Q: What does harmonic transition-state theory on rev-vdW-DF2 give for the reaction Ir(EtCp)(chd)* + O* → Ir(cyclo[CH2CHCHCHCHCH])(EtCp)* + OH* on Ir(111) precovered with 5.0 O per nm² (1.61 nm² cell, chd: 1,3-cyclohexadiene) (remark: this method missed its lab check on clean surfaces' barriers; an adsorbed state may be short-lived; may be too fast, as any rise to the separated fragments isn't counted)?
A: The log10 of the forward rate constant in s⁻¹ (200 °C, per site at unit coverages) is 2.3, the log10 of the forward rate constant in s⁻¹ (300 °C, per site at unit coverages) is 4.2 and the log10 of the forward rate constant in s⁻¹ (400 °C, per site at unit coverages) is 5.6.

Q: What does HISS give for a normal Si–Si bond carrying an added Cl atom close to the Si(001)/Si4O5N2 interface (at a depth of 1.0 Å in the Si from interface 1) (remark: one site in one model; the defect moves or rebonds away from this site; its rebonding leaves an atom further out short of a bond; not checked against measurements)?
A: The binding energy (positive if bound) relative to a free Cl atom (charge 0 before and after) is 1.42 eV.

Q: What does DFT-r2SCAN give for an Y atom occupying an Al lattice site adjacent to a Ge atom occupying an Al lattice site in alpha-Al2O3 (in the q = +1 charge state) (remark: such values missed their lab check, which had only other elements)?
A: The initial-state Al 2p binding-energy shift from the perfect crystal (mean over 2 atoms 2.9 Å from the defect's centre) is 0.40 eV and the initial-state Al 2p binding-energy shift from the perfect crystal (mean over 3 atoms 3.0 Å from the defect's centre) is 0.38 eV.

Task: estimate the rev-vdW-DF2 result for N2H4(ad) on a Mo(321) slab preloaded with 1.8 acac ligands per nm² (1.67 nm² cell, acac: acetylacetonate) (remark: the layer has a lower arrangement that the search missed).
Answer: shortest bond from adsorbate N to surface Mo 2.29 Å, longest N-H bond length within the adsorbate 1.05 Å and N-N bond length within the adsorbate 1.45 Å

Task: estimate the r2SCAN with a full core hole result for an O atom (neighbours Ga at 1.86 Å (which has 5 O), Ga at 1.90 Å (5 O), Zn at 2.02 Å (5 O)) in amorphous In-Ga-Zn oxide (In:Ga:Zn = 2:2:1) (defect-free, quenched sample 5, 1 eV broadening, energy scale calibrated to ZnO's measured peak) (remark: not checked against measurements; a learned potential made the glass).
Answer: peak cross-section of the O K-edge absorption (1st of 4 peaks) 1.21 Mb, peak cross-section of the O K-edge absorption (2nd of 4 peaks) 0.83 Mb, peak cross-section of the O K-edge absorption (3rd of 4 peaks) 0.61 Mb and peak cross-section of the O K-edge absorption (4th of 4 peaks) 0.49 Mb

Q: What does DFT-PBEsol give for the band of the antisymmetric Zr-O stretch of O bonded to Hf and two Zr (mixed with the skeletal bend at Hf bonded to three Cl and three O; one mode per cell) at the reacting site after the step O-H* + HfCl4 → O-HfCl3* + HCl on hydroxylated m-ZrO2(001) with 7.5 bridging OH/nm² (cell area 1.1 nm²) (remark: the product may have lower forms)?
A: The mean length of the stretching bonds is 2.058 Å.

Task: estimate the r2SCAN+rVV10 with PBEsol's Born charges and ε∞ result for the 8-formula-unit BaTiO3 perovskite supercell with 1 Y substituted for Ba and 1 Al for Ti (single SQS, zero stress, Cm, pseudocubic a ≤ b ≤ c, monodomain, 0 K, clamped) (remark: this method missed its lab check; the cell is polar, so this may be a frozen ferroelectric's response).
Answer: mean static permittivity 104, static permittivity along a 132, static permittivity along b 132 and static permittivity along c 47.9

Q: What does DFT-r2SCAN give for a Ga atom (neighbours O at 1.80, 1.80 and 1.85 Å; nearest metal Ga at 3.18 Å; 1.88 Å from the defect) at an O vacancy with one H 3.7 Å away (charge 0; as H on metal; the missing O was bonded to 3 Ga; the metals nearest to the vacant site are Ga at 1.8 Å, Ga at 1.9 Å, In at 2.7 Å, Ga at 2.9 Å and Ga at 3.8 Å) in a-InGaO (In:Ga = 1:2) (remark: a learned potential made the glass; this form is never the stable one in HSE06)?
A: The net s spin on the atom (in its PAW sphere) is 0.015 electrons, the net p spin on the atom (in its PAW sphere) is 0.021 electrons and the net d spin on the atom (in its PAW sphere) is 0.009 electrons.

Task: estimate the r2SCAN+rVV10 result for cleavage fracture on (0001) planes in GaSe in P63/mmc (β-GaS structure type, cut between atomic planes spaced 3.31 Å, symmetric Se termination) (remark: on a k-mesh that may miss the band edges).
Answer: computed band gap (rigidly separated, far apart) 2.02 eV

Task: estimate the transition-state theory on PBEsol result for a single Os atom adsorbed on graphene (remark: the same calculation in r2SCAN+rVV10 missed its lab check on barriers; the prefactor is assumed, and may be tenfold off).
Answer: rate per path of hopping in the easiest direction (25 °C) 57 s⁻¹, rate per path of hopping in the easiest direction (100 °C) 12000 s⁻¹, rate per path of hopping in the easiest direction (250 °C) 5.6e+06 s⁻¹ and rate per path of hopping in the easiest direction (400 °C) 1.8e+08 s⁻¹

Q: What does DFT-r2SCAN give for rutile GeO2 (P42/mnm) doped with Zr on 2.08% of the Ge sites (7.5×10²⁰ cm⁻³) (without spin-orbit coupling, periodic arrangement of neutral dopant atoms, undoped bulk r2SCAN cell dimensions) (remark: the same calculation in HSE06 missed its lab check)?
A: The computed change in the band gap on doping (between the host-like band edges) is 0.117 eV.

Q: What does optB88-vdW//rev-vdW-DF2 give for the elementary step RuF5* → RuF4* + F* on RuSi(110) (CsCl structure, Ru/Si termination) precovered with 14.4 Si nm⁻² (surface cell area 0.97 nm²) (remark: the same calculation in rev-vdW-DF2 missed its lab check on clean surfaces' barriers; no saddle was found on the path; the clean surface's value is doubtful; further bonds break past the saddle)?
A: The energy of the proposed path's top less that on the clean surface, both relative to the gas is -1.78 eV.

Task: estimate the r2SCAN+rVV10//rev-vdW-DF2 result for the reaction Ni(Me-amd)2* → Ni(Me-amd)* + Me-amd* on Al/Ni-terminated NiAl(110) precovered with 2.4 Me-amd per nm² (1.64 nm² cell, Me-amd: N,N'-dimethylacetamidinate) (remark: the same calculation in rev-vdW-DF2 missed its lab check on clean surfaces' barriers; the barrier may be far too high, as the path may not begin at the reactant's lowest pose; the saddle has no imaginary mode on a rigid slab; any barrier to entering the layer is left out).
Answer: energy of the transition state relative to the gas-phase reactant -1.32 eV

Task: estimate the r2SCAN ΔSCF on r2SCAN+rVV10 geometries result for a surface O atom (bonded to 2 Hf, and to Cl of the adsorbate; 0.1 Å above the adsorbate-free surface's top heavy atom) beside reacted Cl2 (split into Cl (on Hf) and Cl (on O)) on HfO2(001) (monoclinic, clean surface) (coverage = 0.95/nm2) (remark: its lab check passed, but had no case like this; the surface is metastable, as it has a lower form; other products may be lower).
Answer: initial-state part of the O 1s shift (relative to the substrate's own line) 1.79 eV

Task: estimate the DFT-PBEsol result for a 2-atom Mn cluster on bare tetragonal W2N(001), of the β-Mo2N type (lowest form found, including any reaction with the surface) (remark: it reacts with the surface, and a lower structure may well be missing; its magnetic state differs between methods; the surface is metastable, as it has a lower form).
Answer: shortest Mn-Mn distance within the cluster 2.54 Å, shortest distance to a surface N atom 1.80 Å, net Bader charge on the cluster 0.22 e, net Hirshfeld spin moment on the cluster 3.4 μB and adhesion energy against the free cluster frozen in this shape (positive if bound) 7.87 eV

Task: estimate the PBEsol at r2SCAN's lattice result for B on Ga's site next to interstitial F in wurtzite GaN in P63mc (charge 0, C1 but nearly Cs symmetry, local vibrational mode: the highest of 7, shared by the defect's B and F).
Answer: harmonic wavenumber 1049 cm-1

Q: What does DD-PBE0 on r2SCAN+rVV10 geometries give for Zn/Nb-substituted SrZrO3 in the perovskite structure (1 Zr-site Zn and 2 Zr-site Nb per 8 f.u.) (lowest-energy configuration found, relaxed to zero stress, space group P-1) (remark: not checked against measurements)?
A: The computed band gap is 4.21 eV.

Task: estimate the DFT-r2SCAN result for interstitial P in zinc-blende GaP in F-43m (overall spin moment 0 μB when the defect charge is +1, 1 μB when it is 0, metastable arrangement when it is +1) (remark: other motions may carry the capture; such barriers missed their lab check, and real ones can be far lower).
Answer: Marcus capture barrier (electron capture at charge +1) 2.38 eV

Q: What does r2SCAN+rVV10 give for a surface Ti atom (bonded to 8 Si, and to I of the adsorbate; level with the adsorbate-free surface's top heavy atom; one of 2 alike) beside intact adsorbed TiI4 on clean C54-TiSi2(001) slab (coverage = 0.64/nm2) (remark: the thin slab distorts; the surface is metastable, as it has a lower form; partly dissociated, with a bond stretched by over 18%)?
A: The shortest bond length Ti-Si is 2.59 Å, the longest bond length Ti-Si is 2.85 Å and the bond length Ti-I (to the adsorbate) is 2.90 Å.

Q: What does DFT-r2SCAN give for an In atom (bonded to 5 O; to 4 O without the defect; 2.76 Å from the defect) at interstitial H (charge -1; as a hydroxyl; nearest metals Zn at 2.3 Å, Zn at 2.5 Å, In at 2.8 Å, Zn at 3.3 Å and In at 3.3 Å) in a-InZnO (In:Zn = 1:1) (remark: such values missed their lab check, which had only other elements; a learned potential made the glass; it may ionize in a larger cell; metals trap two of the electrons, and in HSE06 such forms are almost never as stable as charge +1)?
A: The quadrupole coupling C_Q of ¹¹⁵In is 219 MHz and the field-gradient asymmetry η is 0.72.

Q: What does HSE06 on r2SCAN+rVV10 geometries give for 2H-WS2 (P63/mmc) with a substitutional Se_S density of 7.7×10²⁰ cm⁻³ (2.08% of the S sublattice) (bulk layered structure, periodically repeated neutral impurities, r2SCAN+rVV10 lattice of the pure host, spin-orbit coupling not included) (remark: this method missed its lab check)?
A: The computed change in the band gap on doping (between the host-like band edges) is -0.011 eV.

Task: estimate the r2SCAN+rVV10 result for the band of the bend of CH bonded to two C and N (mixed with the rock of CH3 bonded to C; the lower in wavenumber of 2 such; 2 modes per cell) at the reacting site after the step SiH3(NiPr2) → SiH3* + NiPr2* on clean Ru(0001) (cell area 1.0 nm²) (remark: not checked against measurements; the product may have lower forms).
Answer: infrared intensity (per cell, field normal to the surface) 0.2 km/mol

Q: What does rev-vdW-DF2 give for S-substitutional Pt in freestanding ML 1T-SnS2 (remark: not checked against measurements)?
A: The formation energy when neutral (from fcc Pt and α-S) is 1.68 eV.

Task: estimate the RPBE on rescaled r2SCAN geometries result for an additional Br atom in a-Ru50Ta50 (in one cell, at the most stable site, with nearby atoms Ru 2.43, Ru 2.56, Ta 2.57, Ru 2.58, Ta 2.72, Ta 2.73 Å away, without zero-point energy) (remark: not checked against measurements; a site's energy may be too low, if the glass itself settled; a learned potential made the glass).
Answer: solution energy at the most stable site (per atom, from Br2 gas) 1.76 eV